First-principles data

[LDA] MgBa3Ge2 (No. 72) (remark: doubtful: the gap is so narrow that the bands may be crossed or inverted): calculated smallest direct gap = 0.020 eV